Simulation summary

DD-PBE0 on HSE06 geometries run on alpha-Al2O3 in R-3c, F on O's site next to Ge on Al's site, charge -1, spin 1/2, about C1 symmetry (remark: this charge is never the stable one) finished: combined contribution of all aluminum atoms to the net spin magnetisation = 0.06 electrons, combined contribution of all fluorine atoms to the net spin magnetisation = 0.02 electrons, combined contribution of all germanium atoms to the net spin magnetisation = 0.56 electrons, combined contribution of all oxygen atoms to the net spin magnetisation = 0.36 electrons